Simulation summary

crystal & space group & case & functional & remark & result & expt. \\
\hline
monoclinic O64 Sc31 Sr16 Y1 & Cm, No. 8 & - & r2SCAN & - & ΔEf -3.61 eV atom⁻¹ & - \\
Hg2Nb2O7 pyrochlore & - & - & r2SCAN+rVV10 & - & D_calc 8.13 g cm⁻³; energy relative to competing phases -17 meV atom⁻¹; atomization energy per atom 5.21 eV atom⁻¹ & - \\
cubic O8 Pb1 Sr6 & Fm-3m, No. 225 & - & the study of doping limits (r2SCAN, against HSE06's band edges) & - & n-type doping limit (E_CBM − EF) -0.13 eV; EF − EV at the p-type doping limit 1.75 eV & - \\
triclinic Na2 O7 S2 & P-1, No. 2 & - & r2SCAN & - & elongation of the Wulff polyhedron 1.1; flatness of the crystal's equilibrium form 1.49; percentage area of the main crystallographic form in the equilibrium habit 32 %; Wulff-averaged surface energy 0.22 J/m²; formation energy ΔEf for a 5 nm crystallite -1.723 eV atom⁻¹; sphericity (Wulff construction) 0.841 & - \\
monoclinic Ca1 I4 Pb1 & C2/m, No. 12 & - & HSE06+D3 & - & volume per atom 39.3 Å3/atom & - \\
orthorhombic Ba2 Zn3 & Immm, No. 71 & - & r2SCAN+rVV10 & - & elastic shear modulus 10 GPa; Young modulus 28 GPa & - \\
monoclinic Ag4 Cd1 S7 Si2 & Cc, No. 9 & - & r2SCAN & - & elastic shear modulus 16 GPa; Young modulus 42 GPa & - \\
rhombohedral H2 Mg4 Ni1 O6(0001) surface & R-3m, No. 166 & - & r2SCAN+U+rVV10 & - & E_vac − E_VBM 3.12 eV & - \\
monoclinic Dy2 Ge4 Ta3(001) surface & P21/c, No. 14 & - & r2SCAN & - & vacuum work function 3.45 eV & - \\
tetragonal La1 Sb1 & P4/mmm, No. 123 & - & r2SCAN+rVV10 & - & elastic shear modulus 15 GPa; Young modulus 41 GPa & - \\
Na3PdAs3 & C2/m & (001) surface & BEEF-vdW, on RPBE's structures & - & BEEF-vdW adsorption energy of OH -0.52 eV; BEEF-vdW adsorption energy of OOH 2.54 eV; BEEF-vdW adsorption energy difference (OH minus OOH) -3.06 eV & - \\
tetragonal Ga3 N20 O56 Sb1(110) surface & I-4, No. 82 & - & r2SCAN+rVV10 & - & surface energy per unit area 0.17 J/m² & - \\
rhombohedral Co15 Fe2 Zr2 & R-3m, No. 166 & - & r2SCAN & - & ΔEf -0.09 eV atom⁻¹ & - \\
zeta-Mn2N & - & Ge in dilute solid solution & r2SCAN & - & ΔH_sol(Ge on N site) 1.99 eV; E_sol(Ge_N) at the solubility limit 2.51 eV; ΔV per Ge-for-N substitution 18.3 Å³ & - \\
trigonal F6 Ga1 Mn1 Rb1 & P312, No. 149 & - & r2SCAN & - & ΔEf -2.97 eV atom⁻¹ & - \\
Ba3SnO & Imma & - & HSE06 & - & ΔEf -1.50 eV atom⁻¹ & - \\
MnNi15Zn4 & P4/mmm & - & r2SCAN & - & volume per atom 11.0 Å3/atom & - \\
orthorhombic La2 O5 Ti1 & Pnma, No. 62 & - & r2SCAN & - & energy of the self-trapped hole level above the valence band maximum 2.22 eV; self-trapping energy of the hole polaron 0.90 eV; depth of the small hole polaron state localised on oxygen 2.22 eV & - \\
orthorhombic Ca1 O4 Ta2 & Pbcm, No. 57 & - & HSE06 & - & volume per atom 12.5 Å3/atom & - \\
trirutile V2WO6 & - & - & HSE06 & - & theoretical band-gap energy 2.21 eV & - \\
Ca3Si2O6(OH)2·2H2O & Cc & - & r2SCAN & - & net magnetic moment μ 0.00 μB/atom & - \\
monoclinic C3 O3 Rb1 & C2/m, No. 12 & - & r2SCAN & - & incompressibility 25 GPa & - \\
orthorhombic Ge1 Sc2(101) surface & Pnma, No. 62 & - & r2SCAN & on (101), with the saddle 0.56 eV below the gas & dissociative adsorption barrier of gas-phase NH3 (r2SCAN) 0.00 eV & - \\
hcp Gd & - & - & r2SCAN+rVV10 & - & ΔEf 0.00 eV atom⁻¹ & - \\
monoclinic Al3 La1 Pt2(201) surface & C2/m, No. 12 & - & r2SCAN & - & surface energy per unit area 1.35 J/m² & - \\
orthorhombic Al2 As1 Rh5(201) surface & Pbam, No. 55 & - & r2SCAN & - & surface energy per unit area 1.89 J/m² & - \\
orthorhombic Lu1 Nd1 O3 & Pnma, No. 62 & - & HSE06 (on a learned potential's structures, which DFT didn't relax again where its forces were small, with any size correction from that potential's own relaxations, and in HSE06's lattice) & here with no correction for the supercell's size & Em(V_O) along the lowest-barrier path (HSE06) 0.47 eV & - \\
tetragonal As1 Bi1 O4 & I41/a, No. 88 & - & PBE0 & - & ΔEf -1.30 eV atom⁻¹ & As1 Bi1 O4 (phase not stated): formation enthalpy -795.21 kJ/mol (298.15 K) \\
monoclinic Al1 Ca2 O6 Ta1(11-3) surface & P21/c, No. 14 & - & r2SCAN & - & surface energy per unit area 1.60 J/m² & - \\
monoclinic Ge3 Mn2 O8 & C2/m, No. 12 & - & r2SCAN+U+rVV10 & - & elastic shear modulus 59 GPa; Young modulus 158 GPa & - \\
ScNiB4 & Pbam & (211) surface & r2SCAN & on (211), next to Sc & ΔE‡_diss(H2S*, r²SCAN) 0.14 eV; r2SCAN transition-state energy for H2S dissociation -0.576 eV & - \\
orthorhombic Al1 Mn1 Ta1 & Cmcm, No. 63 & - & r2SCAN & - & net magnetic moment μ 0.00 μB/atom & - \\